Computed values

Formula, Case, Theory, Remark, min E_seg vs. substitutional solute in bulk Rh (E_seg < 0: segregation favored) [eV]
Ti at the Σ5 (310)[001] symmetric tilt grain boundary in fcc Rh, one solute atom per 0.91 nm², GGA-PBEsol, the same calculation in r2SCAN missed its lab check, -0.17